a dielectric-dependent hybrid + SOC predicts that K0.5Ag0.5SbO3/KNbO3, coherently strained to (001)-oriented AgNbO3 has a hole barrier from the first layer into the second of 0.437 eV, a computed first layer's gap of 1.14 eV and a computed second layer's gap of 2.96 eV. a dielectric-dependent hybrid + SOC predicts that Sr0.5Pb0.5SnO3/Sr0.5Pb0.5HfO3 on KTa0.75Nb0.25O3(001) has a hole barrier from the first layer into the second of -0.163 eV, a computed first layer's gap of 3.37 eV and a computed second layer's gap of 3.88 eV. HSE06 + SOC predicts that GaSb/CdMgSe (81.25% Cd), coherently strained to (110)-oriented GaSb has a hole barrier from the first layer into the second of 1.64 eV, a computed first layer's gap of 0.593 eV and a computed second layer's gap of 1.71 eV. HSE06 + SOC predicts that AlGaN (18.75% Al)/In0.125Al0.625Ga0.25N, coherently strained to (10−10)-oriented Al0.1875Ga0.8125N (remark: this method failed a lab check: barrier for holes) has a hole barrier from the first layer into the second of 0.0987 eV. HSE06 + SOC gives Ge/GaAs0.25P0.5Sb0.25, coherently strained to (110)-oriented In0.1875Al0.8125P a hole barrier from the first layer into the second of 0.495 eV, a computed first layer's gap of 0.550 eV and a computed second layer's gap of 1.26 eV. HSE06 + SOC predicts that ZnMgS (50% Zn)/GaP, coherently strained to (110)-oriented GaP has a hole barrier from the first layer into the second of -1.54 eV, a computed first layer's gap of 3.89 eV and a computed second layer's gap of 2.22 eV. HSE06 + SOC gives In0.75Al0.25As0.3125P0.125Sb0.5625/CdMgTe (31.25% Cd), coherently strained to (110)-oriented MgSe0.1875Te0.8125 a hole barrier from the first layer into the second of 0.934 eV, a computed first layer's gap of 0.211 eV and a computed second layer's gap of 2.34 eV. a dielectric-dependent hybrid + SOC gives LaGa0.75Sc0.25O3/K0.5Ag0.5Nb0.75Sb0.25O3, coherently strained to (001)-oriented K0.5Ag0.5Nb0.75Sb0.25O3 a hole barrier from the first layer into the second of -0.145 eV, a computed first layer's gap of 6.41 eV and a computed second layer's gap of 2.97 eV. HSE06 + SOC gives AlGaN (50% Al)/GaN, coherently strained to (10−10)-oriented GaN (remark: this method failed a lab check: barrier for holes) a hole barrier from the first layer into the second of -0.253 eV. HSE06 + SOC gives In0.1875Al0.625Ga0.1875N/AlGaN (62.5% Al), coherently strained to (10−10)-oriented Al0.625Ga0.375N (remark: this method failed a lab check: barrier for holes) a hole barrier from the first layer into the second of 0.243 eV. a dielectric-dependent hybrid + SOC predicts that BiAl0.75Lu0.25O3/AgNbO3, coherently strained to (001)-oriented BiAl0.75Lu0.25O3 has a hole barrier from the first layer into the second of -0.131 eV, a computed first layer's gap of 3.15 eV and a computed second layer's gap of 2.08 eV. HSE06 + SOC predicts that SiGe (90.625% Ge)/Cd0.0625Mg0.9375S0.75Se0.25, coherently strained to (110)-oriented GaAs has a hole barrier from the first layer into the second of 2.74 eV, a computed first layer's gap of 0.745 eV and a computed second layer's gap of 3.83 eV. a dielectric-dependent hybrid + SOC gives β-AlGaO3/β-Al1.5In0.25Ga0.25O3, coherently strained to (−201)-oriented β-Ga2O3 (remark: this method failed a lab check: barrier for holes) a hole barrier from the first layer into the second of 0.00122 eV. HSE06 + SOC predicts that MgZnO (12.5% Mg)/ZnO, coherently strained to (10−10)-oriented ZnO (remark: this method failed a lab check: barrier for holes) has a hole barrier from the first layer into the second of -0.107 eV. HSE06 + SOC predicts that AlSb/ZnTe, coherently strained to (110)-oriented AlSb has a hole barrier from the first layer into the second of 0.376 eV, a computed first layer's gap of 1.54 eV and a computed second layer's gap of 1.84 eV. a dielectric-dependent hybrid + SOC gives LaAlO3/SrSn0.25Ti0.75O3, coherently strained to (001)-oriented NaTa0.75Nb0.25O3 a hole barrier from the first layer into the second of 0.143 eV, a computed first layer's gap of 5.39 eV and a computed second layer's gap of 3.87 eV. HSE06 + SOC predicts that Cd0.125Zn0.875O/ZnO on ZnO(10−10) (remark: this method failed a lab check: barrier for holes) has a hole barrier from the first layer into the second of 0.0539 eV. HSE06 + SOC gives AlGaN (68.75% Al)/AlGaN (31.25% Al), coherently strained to (10−10)-oriented AlN (remark: this method failed a lab check: barrier for holes) a hole barrier from the first layer into the second of -0.345 eV. HSE06 + SOC gives In0.5625Al0.4375As0.9375P0.0625/ZnSTe (62.5% Te), coherently strained to (110)-oriented InP a hole barrier from the first layer into the second of 0.123 eV, a computed first layer's gap of 1.34 eV and a computed second layer's gap of 1.79 eV. HSE06 + SOC gives Si0.09375Ge0.90625/ZnS0.6875Se0.125Te0.1875 on GaAs(110) a hole barrier from the first layer into the second of 1.38 eV, a computed first layer's gap of 0.745 eV and a computed second layer's gap of 2.18 eV. a dielectric-dependent hybrid + SOC predicts that LaAl0.25Sc0.75O3/SrHf0.5Ge0.5O3, coherently strained to (001)-oriented SrTiO3 has a hole barrier from the first layer into the second of 0.501 eV, a computed first layer's gap of 6.29 eV and a computed second layer's gap of 7.18 eV. a dielectric-dependent hybrid + SOC gives LaYO3/LaLuO3, coherently strained to (001)-oriented LaLuO3 a hole barrier from the first layer into the second of -0.418 eV, a computed first layer's gap of 6.91 eV and a computed second layer's gap of 6.56 eV. a dielectric-dependent hybrid + SOC gives β-(Al0.125Ga0.875)2O3/β-Al0.5In0.25Ga1.25O3, coherently strained to (−201)-oriented β-Al0.5In0.25Ga1.25O3 (remark: this method failed a lab check: barrier for holes) a hole barrier from the first layer into the second of -0.136 eV. HSE06 + SOC gives Al0.25Ga0.75N/AlN on GaN(0001) (remark: this method failed a lab check: barrier for holes) a hole barrier from the first layer into the second of 0.301 eV. HSE06 + SOC gives GaN/In0.25Al0.125Ga0.625N, coherently strained to (10−10)-oriented GaN (remark: this method failed a lab check: barrier for holes) a hole barrier from the first layer into the second of -0.203 eV. HSE06 + SOC predicts that Ge/Si0.5625Ge0.3125Sn0.125 on Ge(001) has a hole barrier from the first layer into the second of 0.283 eV, a computed first layer's gap of 0.716 eV and a computed second layer's gap of 0.767 eV. a dielectric-dependent hybrid + SOC gives β-Al0.75Ga1.25O3/β-Al1.25In0.5Ga0.25O3 on β-Al1.25In0.5Ga0.25O3(001) (remark: this method failed a lab check: barrier for holes) a hole barrier from the first layer into the second of 0.0881 eV. a dielectric-dependent hybrid + SOC gives Ba0.5Pb0.5TiO3/SrSn0.5Ti0.5O3, coherently strained to (001)-oriented GdScO3 a hole barrier from the first layer into the second of 1.23 eV, a computed first layer's gap of 2.55 eV and a computed second layer's gap of 5.21 eV. HSE06 + SOC predicts that GaN/In0.125Ga0.875N on Al0.5Ga0.5N(0001) (remark: this method failed a lab check: barrier for holes) has a hole barrier from the first layer into the second of -0.166 eV. a dielectric-dependent hybrid + SOC gives SrZr0.25Sn0.75O3/Ba0.5Ca0.5Hf0.75Ge0.25O3 on Ba0.5Ca0.5Hf0.75Ge0.25O3(001) a hole barrier from the first layer into the second of -0.209 eV, a computed first layer's gap of 5.49 eV and a computed second layer's gap of 6.20 eV. a dielectric-dependent hybrid + SOC gives KTaO3/PbHf0.75Ge0.25O3 on PbHf0.75Ge0.25O3(001) a hole barrier from the first layer into the second of -0.801 eV, a computed first layer's gap of 3.66 eV and a computed second layer's gap of 3.19 eV. HSE06 + SOC gives SiGe (9.375% Ge)/Si0.40625Ge0.5Sn0.09375, coherently strained to (110)-oriented Ge a hole barrier from the first layer into the second of -0.334 eV and a computed first layer's gap of 0.811 eV.